1. initially clean Cu(111) with 18.2 S atoms added per nm², recoil ejection of S from the surface, outermost surface S, 3-fold coordinated to Cu, kicked straight out along the normal, lateral cell area 0.66 nm², 0 K: r²SCAN molecular dynamics (remark: not checked against measurements) outward kinetic energy left to the S once it has escaped (estimated after a recoil of 5.235 eV) 0.04 eV, outward kinetic energy left to the S once it has escaped (estimated after a recoil of 6.855 eV) 1.92 eV